Calculated properties

- Ca2RhH7 (Cmmm): DFT (r2SCAN) D_calc 2.83 g cm⁻³, atomisation energy per atom 3.10 eV atom⁻¹
- Tl4HgTe3 (I4/mcm): r2SCAN+rVV10 D_calc 9.49 g cm⁻³, E_compound − E_competing phases 36 meV/atom, atomisation energy per atom 2.46 eV atom⁻¹, electronic density of states at the Fermi level N(E_F) 0.25 per eV per atom